AgPt3Ni2 in P-3m1 by DFT (r2SCAN) => ε_2^inter(0.5 eV) 70, ε_2^inter(0.75 eV) 48, ε_2^inter(1 eV) 36, ε_2^inter(1.25 eV) 32, ε_2^inter(1.5 eV) 28, ε_2^inter(2 eV) 17
AuPtNb in Cmcm by DFT (r2SCAN) => ε_2^inter(3 eV) 19, ε_2^inter(5 eV) 13
IrLa6Se3S2 in C2/m by r2SCAN+rVV10 => ε_2^inter(3 eV) 6.9, ε_2^inter(5 eV) 7.0
GeTaS3 in Pnma by r2SCAN+rVV10 => ε_2^inter(0.5 eV) 0.62, ε_2^inter(0.75 eV) 2.2, ε_2^inter(1 eV) 4.1, ε_2^inter(1.25 eV) 6.2, ε_2^inter(1.5 eV) 14, ε_2^inter(2 eV) 6.3
Pd12La2P7 in P-3 by DFT (r2SCAN) => ε_2^inter(0.5 eV) 51, ε_2^inter(0.75 eV) 41, ε_2^inter(1 eV) 36, ε_2^inter(1.25 eV) 30, ε_2^inter(1.5 eV) 25, ε_2^inter(2 eV) 13
Sc5Pt4Ge6 in Immm by DFT (r2SCAN) => ε_2^inter(3 eV) 17, ε_2^inter(5 eV) 9.7
In6Mg5 in P-1 by DFT (r2SCAN) => ε_2^inter(0.5 eV) 72, ε_2^inter(0.75 eV) 30, ε_2^inter(1 eV) 25, ε_2^inter(1.25 eV) 29, ε_2^inter(1.5 eV) 21, ε_2^inter(2 eV) 19
TiNb4Rh5 in P4/mmm by DFT (r2SCAN) => ε_2^inter(3 eV) 21, ε_2^inter(5 eV) 15
ZnIr2CaSi in P4/nmm by DFT (r2SCAN) => ε_2^inter(3 eV) 13, ε_2^inter(5 eV) 6.7
PdRhCaP2 in I-4m2 by DFT (r2SCAN) => ε_2^inter(3 eV) 9.8, ε_2^inter(5 eV) 6.1
YNi9Si3 in C2/m by DFT (r2SCAN) => ε_2^inter(3 eV) 9.9, ε_2^inter(5 eV) 6.5
ZnPd8P2 in C2/m by DFT (r2SCAN) => ε_2^inter(3 eV) 10, ε_2^inter(5 eV) 6.2
Mo5W6V in Immm by DFT (r2SCAN) => ε_2^inter(3 eV) 24, ε_2^inter(5 eV) 24
TaB2 in I41/amd by DFT (r2SCAN) => ε_2^inter(3 eV) 5.5, ε_2^inter(5 eV) 9.5
Al4Ir2Fe in R-3m by DFT (r2SCAN) => ε_2^inter(3 eV) 9.6, ε_2^inter(5 eV) 7.6
In5CuCa in P4/mmm by DFT (r2SCAN) => ε_2^inter(0.5 eV) 76, ε_2^inter(0.75 eV) 54, ε_2^inter(1 eV) 41, ε_2^inter(1.25 eV) 35, ε_2^inter(1.5 eV) 35, ε_2^inter(2 eV) 21